At the r²SCAN+rVV10 on rev-vdW-DF2 geometries level, an ordered monolayer of the carboxylic acid C13H23F3O2 (R-COOH → RCOO* + ½ H2, R = 12,12,12-trifluorododecyl) on bare Pt(111) (4.28 molecules per nm², 2 per cell) (remark: this kind of calculation missed its lab check; such changes were mostly too negative) shows a Φ_coated − Φ_uncoated of -0.61 eV.
According to optB88-vdW on rev-vdW-DF2 geometries, an ordered monolayer of the alcohol C8H18O (R-OH → RO* + ½ H2, R = octyl) on bare Rh(111) (5.36 molecules per nm², 1 per cell) (remark: this kind of calculation missed its lab check; such changes were mostly too negative; noisy by about 0.05 eV) has a Φ_coated − Φ_uncoated of -1.61 eV.
According to BEEF-vdW on rev-vdW-DF2 geometries, an ordered monolayer of the phosphonic acid C11H25O4P (R-PO(OH)2 → RPO3H* + ½ H2, R = 11-hydroxyundecyl) on bare Ir(111) (5.24 molecules per nm², 1 per cell) (remark: this kind of calculation missed its lab check; such changes were mostly too negative) has a Φ_coated − Φ_uncoated of -2.17 eV.
According to optB88-vdW on rev-vdW-DF2 geometries, an ordered monolayer of the carboxylic acid C11H5F17O2 (R-COOH → RCOO* + ½ H2, R = 1H,1H,2H,2H-perfluorodecyl) on bare WC(0001), ending in W (3.42 molecules per nm², 1 per cell) (remark: this kind of calculation missed its lab check; such changes were mostly too negative; noisy by about 0.05 eV; a carboxylate has bent over, and binds through its carbon too) has a Φ_coated − Φ_uncoated of 0.44 eV.
At the rev-vdW-DF2 level, an ordered monolayer of the alcohol C8H18O (R-OH → RO* + H*, R = octyl, H* on a surface anion) on bare w-ZnO(10-10) (4.47 molecules per nm², 3 per cell) (remark: this kind of calculation missed its lab check; such changes were mostly too negative; protons moved, so the layer isn't quite the equation's product) shows a change in work function after coating, taken as the vacuum-level step with band bending neglected of -1.00 eV.
At the r²SCAN+rVV10 on rev-vdW-DF2 geometries level, an ordered monolayer of the phosphonic acid C2H7O3P (R-PO(OH)2 → RPO3H* + ½ H2, R = ethyl) on bare (111)-oriented aluminum surface (4.84 molecules per nm², 1 per cell) (remark: this kind of calculation missed its lab check; such changes were mostly too negative; a thicker slab binds a little more weakly) shows a Φ_coated − Φ_uncoated of -2.27 eV.
According to rev-vdW-DF2, an ordered monolayer of the phosphonic acid C11H26NO3P (R-PO(OH)2 → RPO3H* + H*, R = 11-aminoundecyl, H* on a surface anion) on clean GaN(10-10) surface (2.43 molecules per nm², 2 per cell) (remark: this kind of calculation missed its lab check; such changes were mostly too negative; protons moved, so the layer isn't quite the equation's product) has a change in work function after coating, taken as the vacuum-level step with band bending neglected of 0.51 eV.
At the r²SCAN+rVV10 on rev-vdW-DF2 geometries level, an ordered monolayer of the carboxylic acid C12H25NO2 (R-COOH → RCOO* + H*, R = 11-aminoundecyl, H* on a surface anion) on pristine anatase TiO2(101) (2.58 molecules per nm², 1 per cell) (remark: this kind of calculation missed its lab check; such changes were mostly too negative) shows a change in work function after coating, taken as the vacuum-level step with band bending neglected of -1.32 eV.
According to r²SCAN+rVV10 on rev-vdW-DF2 geometries, an ordered monolayer of the phosphonic acid C18H39O3P (R-PO(OH)2 → RPO3H* + H*, R = octadecyl, H* on a surface anion) on bare tetragonal SrTiO3(001), TiO2-ended (3.3 molecules per nm², 1 per cell) (remark: this kind of calculation missed its lab check; such changes were mostly too negative) has a change in work function after coating, taken as the vacuum-level step with band bending neglected of -0.82 eV.
At the BEEF-vdW on rev-vdW-DF2 geometries level, an ordered monolayer of the phosphonic acid C12H27O3P (R-PO(OH)2 → RPO3H* + ½ H2, R = dodecyl) on bare (0001)-oriented ruthenium surface (4.54 molecules per nm², 2 per cell) (remark: this kind of calculation missed its lab check; such changes were mostly too negative) shows a Φ_coated − Φ_uncoated of -2.47 eV.
According to optB88-vdW on rev-vdW-DF2 geometries, an ordered monolayer of the thiol C4H10S (R-SH → RS* + H*, R = butyl, H* on a surface anion) on bare monoclinic ZrO2(001) (2.48 molecules per nm², 2 per cell) (remark: this kind of calculation missed its lab check; such changes were mostly too negative; the surface may rebuild to a lower form) has a change in work function after coating, taken as the vacuum-level step with band bending neglected of -0.74 eV.
At the rev-vdW-DF2 level, an ordered monolayer of the carboxylic acid C13H26O2 (R-COOH → RCOO* + H*, R = dodecyl, H* on a surface anion) on bare rutile GeO2(110) (3.74 molecules per nm², 2 per cell) (remark: this kind of calculation missed its lab check; sensitive to the slab's thickness; such changes were mostly too negative) shows a change in work function after coating, taken as the vacuum-level step with band bending neglected of -2.50 eV.